Simulation summary

Ag2InGaSeTe3 (P1)
functional: HSE06
lowest q = 0 optical phonon frequency ν_opt (minus sign if imaginary): 31.25 cm⁻¹

La₂Hf₂O₇ (C2/m)
functional: PBEsol
lowest q = 0 optical phonon frequency ν_opt (minus sign if imaginary): 74.23 cm⁻¹
average electronic part of the relative permittivity: 3.765
static refractive index n(0) averaged over directions: 1.940

Rb₂TeBr₄I₂ (I4/m)
functional: r2SCAN
lowest q = 0 optical phonon frequency ν_opt (minus sign if imaginary): 23.31 cm⁻¹
average electronic part of the relative permittivity: 4.006
static refractive index n(0) averaged over directions: 2.002
extraordinary minus ordinary refractive index: 0.179

Sn3Si2 (Imm2), -1% uniaxial strain along [010]
functional: PBEsol
lowest q = 0 optical phonon frequency ν_opt (minus sign if imaginary): 34.78 cm⁻¹

TiMo₂Ru₃ (P4/mmm)
functional: PET-OMAD-S (machine-learned potential)
lowest q = 0 optical phonon frequency ν_opt (minus sign if imaginary): 93.68 cm⁻¹

Cs₃KLi₄O₄ (P1)
functional: SevenNet-l3i5 (machine-learned potential)
lowest q = 0 optical phonon frequency ν_opt (minus sign if imaginary): 23.55 cm⁻¹

hcp Ru (P6₃/mmc), +1.5% strain applied along the [0001] axis
functional: N12
lowest q = 0 optical phonon frequency ν_opt (minus sign if imaginary): 187.6 cm⁻¹

ordered BeTe₀.₇₅Se₀.₂₅ (Amm2)
functional: r2SCAN
lowest q = 0 optical phonon frequency ν_opt (minus sign if imaginary): 27.95 cm⁻¹

LaAlSeS (Pm), under biaxial strain of +1.6% in the (001) plane, other dimensions fixed
functional: HSE06
lowest q = 0 optical phonon frequency ν_opt (minus sign if imaginary): 118.5 cm⁻¹

La₆Sn₃O₂ (I4/mmm)
functional: MACE-MPA-0 (machine-learned potential)
lowest q = 0 optical phonon frequency ν_opt (minus sign if imaginary): 35.09 cm⁻¹

W3MoS3Se5 (P3m1), +2% biaxial strain in the (0001) plane
functional: PET-OMAD-S+D3(BJ) (machine-learned potential)
lowest q = 0 optical phonon frequency ν_opt (minus sign if imaginary): 21.48 cm⁻¹

Ni₂AgAl₃ (Cmmm)
functional: HSE06
lowest q = 0 optical phonon frequency ν_opt (minus sign if imaginary): 67.89 cm⁻¹

Ag₃PS₄ (Pmn2₁), +0.5% (001) biaxial strain
functional: r2SCAN
lowest q = 0 optical phonon frequency ν_opt (minus sign if imaginary): 23.16 cm⁻¹

chalcopyrite CuInTe₂, sheared by +1.8% between the [110] and [001] axes
functional: PBEsol
lowest q = 0 optical phonon frequency ν_opt (minus sign if imaginary): 48.07 cm⁻¹

Ba3MgO (Pm-3m), +1% biaxial strain in the (001) plane
functional: SOGGA
lowest q = 0 optical phonon frequency ν_opt (minus sign if imaginary): 34.08 cm⁻¹

Mg₂Nb₂S₇ (C2/m)
functional: HSE06
lowest q = 0 optical phonon frequency ν_opt (minus sign if imaginary): -130.4 cm⁻¹

CsSnGaF6 (P1), -2.4% uniaxial strain along [001]
functional: HSE06
remark: doubtful: this method may have relaxed the cell to another structure than the given one
lowest q = 0 optical phonon frequency ν_opt (minus sign if imaginary): 18.05 cm⁻¹

InAl2CNO (R-3m)
functional: PBEsol
lowest q = 0 optical phonon frequency ν_opt (minus sign if imaginary): 67.43 cm⁻¹

BeCd₄S₅ (I4̄), external pressure of 2 GPa
functional: r2SCAN+D4
lowest q = 0 optical phonon frequency ν_opt (minus sign if imaginary): 60.56 cm⁻¹
average electronic part of the relative permittivity: 5.460
static refractive index n(0) averaged over directions: 2.337
extraordinary minus ordinary refractive index: 0.011

SrMg₂Sn₂ (I4/mmm)
functional: PBEsol
lowest q = 0 optical phonon frequency ν_opt (minus sign if imaginary): 34.39 cm⁻¹

TiAs2O6F2 (P-3m1)
functional: HSE06+D3
lowest q = 0 optical phonon frequency ν_opt (minus sign if imaginary): -85.73 cm⁻¹

MoPt2-type VPt₂, +2% (001) biaxial strain
functional: WC
lowest q = 0 optical phonon frequency ν_opt (minus sign if imaginary): 99.65 cm⁻¹

Cu₂HgSiSSe₃ (Cm)
functional: r2SCAN
lowest q = 0 optical phonon frequency ν_opt (minus sign if imaginary): 34.39 cm⁻¹

Cu₃AlS₄ (I4̄2m)
functional: HSE06
lowest q = 0 optical phonon frequency ν_opt (minus sign if imaginary): 92.16 cm⁻¹